| Formula | Symmetry | System | Method | Remark | Result |
|---|---|---|---|---|---|
| reaction in water with H2O and Hf(NH2)3(NHHf(NH2)3) as reactants and Hf(NH2)4 and Hf(OH)(NH2)3 as products | - | undissociated molecules at 1 mol/L in pure water, no explicit solvent | r²SCAN-D4/SMD//B3LYP-D4 | checked against only a few measurements | ΔG of reaction (25 °C) -62.8 kJ mol⁻¹ |
| aqueous [Cr(C3H4N2)(OH)(H2O)4]²⁺ | - | octahedral, quartet, ligand bound by 1 ring N, protonated at ring N; ligand, in any protonation state: pyrazole | B3LYP-D4/C-PCM with no outer waters | - | highest ν_harm 3811 cm-1 |
| bare α-Al2O3 (0001) substrate | - | Br atom (in Br3Si; bonded to Si, and to Al of the surface; one of 3 alike) of reacted SiBr4 (split into Br3Si (on Al and O) and Br (on Al)), coverage 0.73 per nm² | r²SCAN on r²SCAN+rVV10 geometries | other products may be lower | ground-state Bader charge of Br -0.67 e; Bader charge on core-ionised Br, counting the hole's positive charge 0.04 e; Bader electron gain ΔN of the adsorbate in response to core ionization (overestimates the transferred charge) 0.19; difference between the highest and lowest initial-state Br 3d5/2 shifts of like atoms 0.07 eV |
| HfO2 | P21/c | baddeleyite structure, axes a < b < c, β = 100°, in uniaxial strain normal to (100), lateral lattice held | RPBE | past the peak, where the crystal may have given way | true stress σ at a tensile strain of 8.2% 10.4 GPa |
| wurtzite-type BeO with magnesium substituted on 16.7% of the cation sites | - | stress-free, one quasi-random Be40Mg8O48 cell | PBEsol | the same calculation in HSE06 missed its lab check | theoretical E_g (counting any defect levels) 6.14 eV |
| H interstitial in amorphous Ga-Zn-O (Ga:Zn = 2:1) | - | charge +1, as a hydroxyl whose O is bonded to Ga at 1.89 Å, Zn at 1.95 Å, with the next O 1.91 Å from H | r²SCAN | a learned potential made the glass; this method's wavenumbers just missed their lab check | ν_O-H (harmonic) 3656 cm-1; R_O-H 0.968 Å; H Bader charge 0.61 e |
| loss of one H atom from adsorbed CH3CH2CH2 to the surface, forming CH3CH2CH* and H*, on Al-terminated CuAl2(001) (θ phase) | - | - | optB88-vdW//rev-vdW-DF2 | not checked against measurements | ΔE_r (each adsorbed species calculated separately) -0.02 eV |
| amorphous In-Ga-Zn-O (In:Ga:Zn = 5:1:3) | - | Zn atom (bonded to 4 O at 1.89 to 2.06 Å), defect-free, quenched sample 3 | r²SCAN with semicore states | such values missed their lab check; a learned potential made the glass | C_Q(⁶⁷Zn) 24.0 MHz |
| SiO2 etching in water (cluster SiF3-OSiH3, Si-O bond broken by 2 HF) | - | 3 further explicit waters, etchant at 1 mol/L, its parts already together, associative path | ωB97M-V/SMD//B3LYP-D4 | this method missed its lab check; the change with temperature is unreliable | maximum Gibbs energy rise from the reactants or any minimum to a later transition state at 80 °C 38.2 kJ mol⁻¹; log10 of the pseudo-first-order Eyring rate constant per bond in s⁻¹ at 80 °C and 1 mol/L preassociated etchant 7.2 |
| aqueous [Ga(H2P2O7)(H2O)4]⁺ | - | octahedral, singlet, ligand bound by 2 phosphoryl O, protonated at phosphoryl O ×2; ligand, in any protonation state: pyrophosphate | B3LYP-D4/C-PCM with no outer waters | - | shortest bond length from Ga to the ligand's phosphoryl O 1.929 Å; longest bond length from Ga to the ligand's phosphoryl O 1.941 Å; shortest Ga–OH2 bond length 2.018 Å; maximum Ga–O distance to coordinated water 2.035 Å |
| pristine p(2×2)-reconstructed Si(100) with buckled dimers | - | Cl atom (in Cl2Sn; bonded to Sn, and to Si of the surface; one of 2 alike) of reacted SnCl4 (split into Cl2Sn (on Si) and 2 × Cl (on Si)), coverage 0.85 per nm² | PBEsol ΔSCF on r²SCAN+rVV10 geometries | not checked against measurements; other products may be lower | ΔBE(Cl 2p3/2) vs. Cl bonded to Sn in SnCl4(g) -2.08 eV |
| epsilon-HfH2 | I4/mmm | r2SCAN structure | LAK + Boltzmann transport with a constant mean free path | not checked against measurements | transverse ordinary magnetoresistance Δρ/ρ_0 (three-axis mean, B × mean free path = 100 T·nm) 1.5 %; transverse ordinary magnetoresistance Δρ/ρ_0 (three-axis mean, B × mean free path = 1000 T·nm) 69 %; longitudinal orbital MR ratio [ρ(B) − ρ(0)]/ρ(0) at Bℓ = 100 T nm, three-axis mean 0.76 %; longitudinal orbital MR ratio [ρ(B) − ρ(0)]/ρ(0) at Bℓ = 1000 T nm, three-axis mean 23 % |
| an isolated pair of neutral Be and Hg atoms | - | lowest electronic state found, positive if the Hg end is positive | scalar-relativistic r²SCAN | - | dipole at 0.15 Å internuclear separation -0.36 D; dipole at 0.2 Å internuclear separation -0.51 D; dipole at 0.25 Å internuclear separation -0.78 D; dipole at 0.3 Å internuclear separation -1.08 D; dipole at 0.35 Å internuclear separation -1.17 D; dipole at 0.4 Å internuclear separation -1.08 D |
| amorphous HfO2 between Ru(0001) electrodes | - | O atom (bonded to 2 Hf at 2.04 to 2.25 Å and 2 Ru at 2.17 to 2.21 Å; 1.7 Å into the amorphous HfO2 from the electrode's outer plane) in a stack | r²SCAN ΔSCF | atoms' shifts narrowly missed their lab check; one small model of the interface; the stack has a lower, rebuilt form; the shift's zero is unsure by a few tenths of an eV | O 1s CLS vs. mean BE in a-HfO2 at 3–5.5 Å from the metal -0.11 eV |
| MoSi2 | I4/mmm | free-standing 1.17 nm thick (001) film, 9 atomic layers, both faces Si-terminated and cut 1.29 Å above the next Mo layer, with 9.7 O atoms/nm² adsorbed in an ordered layer on the top face, 300 K, current along [010] | r²SCAN | not checked against measurements; partly reconstructed from the ideal cut | G_ball/W (ΔE_F = -0.2 eV) 4.80 G₀/nm; G_ball/W (ΔE_F = -0.1 eV) 3.56 G₀/nm; G_ball/W (ΔE_F = +0.1 eV) 4.66 G₀/nm; G_ball/W (ΔE_F = +0.2 eV) 5.48 G₀/nm |
| TiN | Fm-3m | free-standing 1.1 nm thick (111) film, 9 atomic layers, both faces Ti-terminated, 300 K, current along [10-1] | r²SCAN | not checked against measurements; magnetic here, unlike the bulk, perhaps spuriously | ballistic-limit G/W 8.40 G₀/nm; ballistic Landauer conductance per cross-sectional area G/A 0.591 ×10¹⁵ S/m²; ratio of ballistic conductance per cross-sectional area to that of the bulk 0.471; conductivity normalised by its bulk value at the same constant τ 0.204; majority-spin fraction of the ballistic conductance 44 % |
| a free-standing (101) film of 6 cation layers cut from polar orthorhombic (Pca21) ZrO2 | - | polar axis c, 1×2 cell, with 1 × (O²⁻ added on the positive face and O²⁻ taken off on the negative face) per 74 Å² cell | r²SCAN+rVV10 | not checked against measurements | normalised mid-film polar displacement δ/δ_bulk along the bulk displacement direction 108 %; magnitude of the cation off-centring relative to the anions, parallel to the surface, at the centre of the film 0.214 Å; out-of-plane cation displacement relative to the anions at the slab centre (towards the positive face) 0.231 Å |
| wurtzite-structure GaN | - | (0001) film at -3% biaxial strain | LDA | not checked against measurements | electromechanical coupling factor kt² 0.6 % |
| dissociation of adsorbed CH2C(C)N into CH2CC* and N* on Al-terminated Al3Ta(110) | - | - | optB88-vdW//rev-vdW-DF2 | the same calculation in rev-vdW-DF2 missed its lab check | E_TS − E_IS, with the adsorbed reactant as initial state 1.30 eV |
| bare Ru(0001) surface | - | C atom (in C2H6Al; bonded to 3 H and Al, and to Ru of the surface) of the adsorbed product of the step AlMe3 → AlMe2* + Me*, coverage 0.99 per nm² | r²SCAN ΔSCF on r²SCAN+rVV10 geometries | its lab check passed, but had no case like this; the product may have lower forms | binding energy E_b of the carbon 1s level with respect to the Fermi energy after calibration to one experimental line 283.57 eV |
| pristine W(110) | - | one impact of a neutral 25 eV F atom, incident along the normal, aimed at a point 0.1 Å from the highest W atom, on a line that passes 0.10 Å from W at the top and 1.48 Å from W 2.1 Å below the top, slab at 0 K, at the moment of the greatest force on the projectile | RPBE on r²SCAN geometries | not checked against measurements; the pseudopotentials make the closest collision's repulsion too high; one trajectory, not a mean | potential energy referenced to the undisturbed surface and a distant projectile 23.80 eV |
| amorphous In-Ga-Zn-O (In:Ga:Zn = 1:3:2) | - | O atom (neighbours Ga at 1.83 Å (which has 4 O), Ga at 1.84 Å (4 O)), defect-free, quenched sample 3 | LAK ΔSCF on r²SCAN geometries | not checked against measurements; a learned potential made the glass | O 1s XPS binding energy shift vs. the mean over O atoms in the defect-free film -0.34 eV |
| pristine am-InGaZnO4 surface | - | B atom (bonded to 3 F, and to O of the surface) of intact adsorbed BF3, coverage 0.86 per nm² | HSE06 ΔSCF on r²SCAN+rVV10 geometries | not checked against measurements; one small patch, and a learned potential made the glass | B 1s CLS relative to B coordinated to 3 F in an isolated BF3 molecule -3.04 eV |
| gaseous FeCpCl(CO)⁺ | - | quartet, cation of: carbonylchloro(cyclopentadienyl)iron | B2GP-PLYP-D3(BJ)//ωB97X-D3(BJ) | spin-contaminated | doublet–quartet electronic energy gap (E_D − E_Q) 0.00 eV; electronic energy of the S = 5/2 state relative to the S = 3/2 state 0.21 eV |
| amorphous SiO2 with 4.1 OH per nm² | - | reaction O-H* + Ru(tmm)(CO)3 → O-Ru(CO)3(tmm·H)* (Ru(tmm)(CO)3 = tricarbonyl(trimethylenemethane)ruthenium) at a full inhibitor layer of butanoic acid (bound by nPrCOOH + OH* → C4H7O2* + H2O; 3.4 per nm²), less one molecule per cell,, 1.45 nm² cell | r²SCAN+rVV10 | not checked against measurements; an unconfirmed saddle; one patch of a glass that a learned potential made; the slab has a lower form | transition-state energy relative to the separated reactants 0.46 eV; activation energy E_a referenced to the adsorbed state 1.08 eV; inhibitor-induced shift in transition-state energy (inhibited minus uninhibited surface, each at its best site) 0.29 eV |
| amorphous SiCN:H with a hydrogen content of 21 at.% (simulation cell Si46N32C26H28) | - | reaction Si-H + HF → Si-F + H2 of one molecule with one Si-H bond, at one 1.49 Å bond picked as typical, with the attacked Si bonded to H at 1.49, N at 1.87, C at 1.88 and C at 1.98 Å, and the leaving H to 1 Si, with the molecule beside it, before it reacts | r²SCAN+rVV10 | the glass is a bond-switching model | Si(attacked)–H(leaving) distance 1.49 Å; Si(attacked)–F(molecule) distance 4.07 Å; separation of the migrating hydrogen from the molecule-derived fluorine 0.98 Å; r(H···H) between the transferring and leaving atoms 3.25 Å |
| otherwise bare GaP(001)(2×4) mixed-dimer surface | - | reaction C2H5* → H* + C2H4(g) (β-hydride elimination; the group's β H atom goes to a surface P atom that is bonded to its site) at the two atoms of one dimer (Ga-C2H5 and bare P), 2.36 nm² cell | HSE06-D3(BJ)//r²SCAN+rVV10 | not checked against measurements | reaction energy to the separated products 1.12 eV; reaction energy with products still adsorbed 0.76 eV; product desorption energy 0.35 eV |
| gaseous F3NO | - | name: trifluoramine oxide | binary-encounter-Bethe (BEB) theory on Hartree-Fock orbitals with an ωB97M-V threshold | not checked against measurements | total ionisation cross section σ_ion for 200 eV electrons 5.21 Å²; total ionisation cross section σ_ion for 500 eV electrons 3.54 Å²; total ionisation cross section σ_ion for 1000 eV electrons 2.28 Å² |
| gaseous BH2Me⁺ | - | doublet, cation of: methylborane | ωB97X-D3(BJ) | - | minimum B–H distance between central atom and ligand 1.176 Å; max. central atom-ligand distance d(B-H) 1.233 Å; B–C distance 1.612 Å; minimum C-B-H angle 91 deg; ∠(C–B–H)_max 133 deg; angle between two B–H bonds 136 deg |
| the reaction Co(tmeda)Cl2* + Al(C2H5)2* → Co(tmeda)Cl* + Al(C2H5)2Cl* on Al/Co-terminated CoAl(110) | - | tmeda: tetramethylethylenediamine | r²SCAN+rVV10//rev-vdW-DF2 | the same calculation in rev-vdW-DF2 missed its lab check; the energy of spin polarization is rev-vdW-DF2's; may be too high, as its change with spin is borrowed; only an estimate, as no saddle converged; the slab's lower magnetic state isn't used | E_TS − E_IS, with the reactants adsorbed separately as the initial state 0.31 eV |
| wurtzite GaN with 25% Ca and 25% Si on the cation sublattice | - | stress-free, one quasi-random Ga24Ca12Si12N48 cell | HSE06 | the same calculation in r2SCAN+rVV10 missed its lab check | electronic dielectric constant in the basal plane 4.91; ε_∞ parallel to c 4.96 |
| bare Mo(110) | - | reaction Mo(C6H6)2 → C12H11Mo* + H* (by C-H scission) at a full inhibitor layer of aniline (bound by aniline → C6H6N* + ½ H2; 2.6 per nm²), less one molecule per cell,, 1.54 nm² cell, gas at 10 Pa | transition-state theory on optB88-vdW//r²SCAN+rVV10 | not checked against measurements; a structure isn't fully relaxed; with estimated vibrations | log10 of the reactive sticking coefficient at 250 °C 0.0 |